DFT results

Mo(CH₃NCH₂) on the (321) surface of molybdenum by rev-vdW-DF2 => nearest-neighbour distance from adsorbate Mo to surface Mo 2.46 Å, shortest C–Mo bond length between adsorbate and surface 2.32 Å, shortest N–Mo bond length between adsorbate and surface 2.12 Å, maximum C-H bond length within the adsorbate 1.12 Å, Mo–N bond distance in the adsorbate 2.19 Å, maximum C-N bond length within the adsorbate 1.47 Å
Mo(HBr)(NH)Br₃/β-Mo₂N(001) (mixed Mo/N termination) by rev-vdW-DF2 => nearest-neighbour distance from adsorbate Mo to surface Mo 2.85 Å, shortest Br–Mo bond length between adsorbate and surface 2.61 Å, shortest N–Mo bond length between adsorbate and surface 2.00 Å, maximum Mo-Br bond length within the adsorbate 2.83 Å, Br–H bond distance in the adsorbate 1.45 Å, Mo–N bond distance in the adsorbate 1.88 Å